thermal ALD of NiSi on Ni/Si-terminated NiSi(111) from NiCl2, then Si3H8, doses: 10 Pa for 2 s then 100 Pa for 10 s, with 5 s purges / a mean-field microkinetic model on r²SCAN+rVV10//rev-vdW-DF2 (worse than guessing on published processes) (remark: this model missed its lab check; growth from the precursor alone may be false; some by-products' volatility is assumed; self-limited growth, off the film's composition; the amount may depend on the film's assumed reach) / net growth per cycle (GPC) of Ni at 300 °C: 25 atoms/nm² / net growth per cycle (GPC) of Si at 300 °C: 49 atoms/nm² / net growth per cycle (GPC) of Ni at 400 °C: 26 atoms/nm² / net growth per cycle (GPC) of Si at 400 °C: 51 atoms/nm²